First-principles data

vacuum-separated ZrO2 (111) slab containing 6 cation planes and constructed from the non-centrosymmetric orthorhombic structure (space group Pca2_1), polar axis c, with 1 × (OH⁻ added on the positive face and H⁺ added on the negative face), doped with 2 N for O and 1 O vacancy per 46 Å² cell, dopants in the outermost cation layer at the polarization's negative face by LDA on r2SCAN+rVV10 geometries (remark: the same calculation in r2SCAN+rVV10 missed its lab check; includes a lasting rearrangement of the host; the doped film is only metastable with the dopants in the middle) → segregation energy from the film's middle (negative if favorable) -0.508 eV per N
(10-10) slab in vacuum with 6 cation layers cleaved from bulk wurtzite ZnO (space group P6_3mc), 2×1 cell, bare, doped with 2 N for O and 1 O vacancy per 34 Å² cell, dopants in the outermost cation layer by PBEsol on r2SCAN+rVV10 geometries (remark: the same calculation in r2SCAN+rVV10 missed its lab check; unsure, as the film's gap is nearly or fully closed in r2SCAN+rVV10 with the dopants in the middle) → segregation energy from the film's middle (negative if favorable) -0.719 eV per N
free-standing Hf0.5Zr0.5O2 slab (parent phase: monoclinic P21/c, orientation: (-111), cation layers: 6), Hf and Zr in alternate planes, with 2 H2O taken up on each face, doped with 2 N for O and 1 O vacancy per 44 Å² cell, dopants in the outermost cation layer at the face with the higher vacuum level before doping by LDA on r2SCAN+rVV10 geometries (remark: the same calculation in r2SCAN+rVV10 missed its lab check) → segregation energy from the film's middle (negative if favorable) -1.887 eV per N